Calculated properties

r2SCAN meta-GGA predicts that Na$_2$BiAsSnS$_6$ (P3, trigonal) has an effective mass of electrons of 0.45 m_0.

DFT (PBE) gives GeSi$_5$N$_8$ (Pm, monoclinic) an effective mass of electrons of 0.46 m_0.

PW91 predicts that Mg4TeSeS2 (Cm, No. 8) has an effective mass of electrons of 0.24 m_0.

r2SCAN meta-GGA predicts that cubic lanthanum aluminum oxide (-2% biaxial strain in the (111) plane) has an effective mass of electrons of 0.54 m_0.

GLLB-SC predicts that ZrSi7C8 (P3m1) has an effective mass of electrons of 0.45 m_0.

GFN1-xTB (tight binding) predicts that B$_4$N$_3$P (Cm, monoclinic) (-1.5% biaxial strain in the (001) plane) has an effective mass of electrons of 1.53 m_0.

DFT (PBEsol) predicts that cesium strontium bromide (Pnma, orthorhombic) has an effective mass of electrons of 0.33 m_0.

DFT (PBEsol) gives Ga$_5$PAs$_4$ (Cm, monoclinic) an effective mass of electrons of 0.04 m_0.

DFT (PBE) gives Ge4SSe3 (Pm) (+1% uniaxial strain along [010]) an effective mass of electrons of 0.24 m_0.

DFT (PBE) predicts that pyrite-type tin(IV) oxide (+2% biaxial strain in the (111) plane, other dimensions held) (remark: doubtful: the gap is so narrow that the bands may be inverted) has an effective mass of electrons of 0.08 m_0. Experiment gives unstrained SnO2 (P42/mnm) an electron mass of 0.3 m_e (density-of-states).

DFT-LDA gives WMoS2Se2 (P3m1) (+2% uniaxial strain along [11-20]) (remark: doubtful) an effective mass of electrons of 0.54 m_0.

optB88-vdW gives 8H-carborundum (-0.75% uniaxial strain along [11-20]) an effective mass of electrons of 0.39 m_0. Measurements on unstrained SiC (α, P63mc) find an electron mass of 0.6 m_e (averaged effective mass).

DFT (PBE) gives Ge$_2$SiN$_4$ (Pm, monoclinic) (+1.2% shear strain between [001] and [010]) an effective mass of electrons of 0.35 m_0.

DFT (PBEsol) predicts that a freestanding sheet of Al$_4$Se$_3$S (remark: doubtful) has an effective mass of electrons of 0.50 m_0.

DFT (PBEsol) gives BaAg2SnS4 (I222) (+0.5% biaxial strain in the (001) plane) (remark: doubtful: the gap is so narrow that the bands may be inverted) an effective mass of electrons of 0.30 m_0.

DFT (PBEsol) gives SnGeSi$_2$O$_8$ (Pm, monoclinic) an effective mass of electrons of 0.33 m_0.

PBE+D3(BJ) gives InGaAl2O6 (R3) (-1% biaxial strain in the (10-10) plane) an effective mass of electrons of 0.28 m_0.

DFT (PBEsol) gives zirconium titanate (P-4m2, tetragonal) (remark: doubtful) an effective mass of electrons of 0.99 m_0.

r²SCAN+D3(BJ) gives GaAlB$_2$N$_4$ (Cm, monoclinic) (-2% biaxial strain in the (100) plane) an effective mass of electrons of 0.67 m_0.

PBEsol+D3(BJ) predicts that Li$_4$CaB$_2$O$_6$ (Pnnm, orthorhombic) (+3% biaxial strain in the (100) plane) has an effective mass of electrons of 0.60 m_0.

DFT (PBE) predicts that Ba$_3$AlAs$_3$ (Cmce, orthorhombic) (+0.75% shear strain between [010] and [001]) has an effective mass of electrons of 0.67 m_0.

DFT (PBEsol) predicts that PbCdSeTe (P3m1, trigonal) has an effective mass of electrons of 0.33 m_0.

PBE+D3(BJ) gives W3MoS8 (P-6m2) (at 1.5 GPa) an effective mass of electrons of 0.52 m_0.

optB88-vdW gives Li$_2$ZnSnSe$_4$ (I-4, tetragonal) (+2% biaxial strain in the (001) plane) an effective mass of electrons of 0.26 m_0.

revTPSS predicts that InGa$_3$Al$_2$N$_6$ (Cm, monoclinic) has an effective mass of electrons of 0.18 m_0.

DFT-LDA gives lead zirconate titanate 50/50 (R3m, rhombohedral) (+0.8% biaxial strain in the (0001) plane) an effective mass of electrons of 1.28 m_0.

DFT (PBEsol) gives SrAl$_2$TiO$_6$ (R32, rhombohedral) (at 7.5 GPa) (remark: doubtful) an effective mass of electrons of 2.69 m_0.

r2SCAN meta-GGA gives gamma-CuI (F-43m) an effective mass of electrons of 0.18 m_0. As measured, it has an electron mass of 0.33 m_e (weighted average over directions).

DFT (PBE) predicts that ScAl$_3$N$_4$ (P3m1, trigonal) has an effective mass of electrons of 0.98 m_0.

DFT-LDA predicts that a freestanding sheet of stannic sulfide has an effective mass of electrons of 0.36 m_0.

DFT (PBE) predicts that Mg$_2$SnGeO$_6$ (R3, rhombohedral) has an effective mass of electrons of 0.28 m_0.

DFT (PBEsol) gives W$_3$MoO$_{12}$ (P4/mmm, tetragonal) (remark: doubtful: the gap is so narrow that the bands may be inverted) an effective mass of electrons of 0.21 m_0.